Simulation summary

DFT (PBEsol) predicts that the Ge(111) surface with 2/3 ML CF3 and 1/3 ML Sb (remark: counted from the hydrogen-terminated face) has an induced surface stress of -0.943 N/m.